{"compound": "WS2", "system": "recoiling S atom, 2H polytype, bonded to 3 W, 150-atom supercell at 0 K, r2SCAN+rVV10 lattice, recoil along [0.7 0.3 -1 0.48], 31° off a bond direction, passing 0.8 Å from the S atom 4.4 Å ahead, single trajectory at 56.3 eV recoil", "method": "r2SCAN molecular dynamics", "distance of the struck atom from its site (at 442.96 fs) [Å]": 6.42, "distance of the struck atom from its site (at 663.37 fs) [Å]": 6.65, "distance of the struck atom from its site (at 996.73 fs) [Å]": 6.50}
{"compound": "reaction Hf(MeCp)* → Hf(cyclo[C(CH2)CHCHCHCH])* + H* on Si-terminated HfSi(210) (axes b < c < a)", "method": "rev-vdW-DF2", "remark": "the barrier may be too low, as DFT didn't follow the whole path", "C-H distance in the transition state (breaking bond) [Å]": 1.64, "magnitude of the transition state's imaginary frequency (rigid slab) [cm-1]": 860, "net Bader charge on the adsorbate in the transition state [e]": 0.27, "zero-point correction to the forward barrier [eV]": -0.16}
{"compound": "a single Ge adatom on bare wurtzite ZnO(10-10)", "method": "transition-state theory on rev-vdW-DF2 with r2SCAN+rVV10's prefactor", "remark": "the same calculation in r2SCAN+rVV10 missed its lab check on barriers; the adatom is metastable, as it's lower once it enters or rearranges the surface; the prefactor is assumed, and may be tenfold off; only a scale, as the barrier is under 3 kT", "rate per path of hopping in the easiest direction (400 °C) [s⁻¹]": 1.2e+11}
{"compound": "Al(CH3O)(CH3)2* → Al(CH3O)(CH3)* + CH3* on D0₂₃ ZrAl3(110) (Al-terminated)", "method": "RPBE//rev-vdW-DF2", "remark": "this method puts whole depositions too far uphill", "reaction energy (each species adsorbed separately) [eV]": -0.26}
{"compound": "rutile GeO2", "system": "Ga_Ge–Si_Ge center, charge 0, spin 1/2, about Cs symmetry, nucleus: Ga with 6 O at 1.89 to 2.08 Å, part of the defect, 2.08 Å from the atom with the most spin", "method": "HSE06 hybrid DFT", "quadrupole coupling eQVzz/h of ⁶⁹Ga [MHz]": 15.2, "field-gradient asymmetry η": 0.57, "net spin on the atom (in its Voronoi cell) [electrons]": -0.005, "net s spin on the atom (in its PAW sphere) [electrons]": -0.002, "net p spin on the atom (in its PAW sphere) [electrons]": -0.004, "net d spin on the atom (in its PAW sphere) [electrons]": -0.001}
{"compound": "regular O atom near the interface of Al2O3 on cation-terminated In0.5Ga0.5As(001)", "system": "1.5 Å into the amorphous Al2O3 from interface 2, the lower cation-terminated (001) face of In0.5Ga0.5As against Al2O3, total charge +1, reaction: H in a bond of the channel → H on the interface's O", "method": "HSE06 hybrid DFT", "remark": "one path at one site in one model; the bonds that change differ from those named; the products have a lower arrangement; not checked against measurements", "reverse barrier [eV]": 1.74, "reaction energy (final less initial state) [eV]": -0.78}
{"compound": "an adatom of Nb on free-standing monolayer 2H-MoS2", "method": "r2SCAN+rVV10", "remark": "the same atoms are lower as another defect; not checked against measurements", "binding energy of the free neutral atom to the sheet (positive if bound) [eV]": 2.67}
{"compound": "single Ta adatom at a close-packed step on vicinal Pt(100)", "method": "DFT (PBEsol)", "remark": "the same calculation in r2SCAN+rVV10 missed its lab check on metal adatoms; the adatom is metastable, as it's lower once it enters or rearranges the surface", "adsorption energy at the step's foot, from the free atom (negative if bound) [eV]": -10.508}
{"compound": "4H-SiC", "space_group": "P6_3mc", "system": "Re_Si, 4H polytype, charge +2, spin 1/2, on the quasi-cubic site of Si, about C1 symmetry, nucleus: Si with 4 C at 1.87 to 1.94 Å, 3.18 Å from the atom with the most spin", "method": "HSE06 hybrid DFT", "remark": "the isotropic part lacks core polarization", "principal ²⁹Si hyperfine value (smallest in size) [MHz]": -25.6, "principal ²⁹Si hyperfine value (middle in size) [MHz]": -25.9, "principal ²⁹Si hyperfine value (largest in size) [MHz]": -34.6}
{"compound": "single Sb adatom at a close-packed step on vicinal Rh(100)", "method": "transition-state theory on RPBE with PBEsol's prefactor", "remark": "the same calculation in r2SCAN+rVV10 missed its lab check on barriers", "rate per path of descending the step by a hop (25 °C) [s⁻¹]": 1e-08, "rate per path of descending the step by a hop (100 °C) [s⁻¹]": 0.00013, "rate per path of descending the step by a hop (250 °C) [s⁻¹]": 6.2, "rate per path of descending the step by a hop (400 °C) [s⁻¹]": 2400}
{"compound": "amorphous Ga2O3", "system": "18 O atoms (those within 4 Å of the defect) at an O vacancy with one H 3.0 Å away (charge -1; as H on metal; the missing O was bonded to 3 Ga; the metals nearest to the vacant site are Ga at 1.0 Å, Ga at 1.8 Å, Ga at 2.5 Å, Ga at 3.0 Å and Ga at 3.2 Å)", "method": "r2SCAN meta-GGA", "remark": "not checked against measurements; a learned potential made the glass; metals trap two of the electrons; includes a lasting rearrangement of the glass; without the cell's charged background, about 0.2 eV higher per unit of positive charge", "mean initial-state O 1s binding-energy shift (relative to the same atoms without the defect) [eV]": -0.19}
{"compound": "a-In-Ga-O (cation ratio In:Ga = 1:2)", "system": "In atom (neighbours O at 2.12, 2.14, 2.15, 2.15 and 2.18 Å; nearest metal Ga at 2.99 Å; 4.32 Å from the defect) at an O vacancy holding one H (charge 0; as H on metal; the missing O was bonded to 1 In and 2 Ga; nearest metals Ga at 1.8 Å, In at 2.2 Å, Ga at 2.3 Å, Ga at 3.3 Å and Ga at 3.7 Å)", "method": "LAK on r2SCAN geometries", "remark": "a learned potential made the glass; this form is never the stable one in HSE06", "net s spin on the atom (in its PAW sphere) [electrons]": 0.006, "net p spin on the atom (in its PAW sphere) [electrons]": 0.003, "net d spin on the atom (in its PAW sphere) [electrons]": 0.001}